First-principles data

formula  symmetry  functional  remark  top optical phonon [cm⁻¹]
CdNbPt2  P4/mmm  DFT-PBEsol  without LO-TO splitting  230
double perovskite Ba2LuO6Sb  -  DFT-r2SCAN  without LO-TO splitting  757
O8Sr3V2  R-3m  DFT-PBEsol  without LO-TO splitting  889
Ge3SeSnTe3  P4/mmm  DFT-r2SCAN  without LO-TO splitting  139